Computed values

| crystal | space group | theory | remark | ΔE<sub>mix</sub> vs. F-43m HfIrCuAl and F-43m HfNiCuAl [meV atom⁻¹] |
|---|---|---|---|---|
| orthorhombic Hf<sub>3</sub>Ni<sub>2</sub>IrCu<sub>3</sub>Al<sub>3</sub> | Imm2, no. 44 | LDA | doubtful: it includes the strain energy of another functional's geometry | 6.084 |